rutile-structured TiO2 with 2 aluminum substituted for titanium and 1 missing oxygen atom per 8 formula units, most stable configuration found, (001)-oriented film, -2% in-plane biaxial strain, Cm symmetry by DFT-PBEsol (remark: not checked against measurements) → energy cost of straining the stress-free cell 23.4 meV per formula unit, average in-plane stress (tensile positive) -6.3 GPa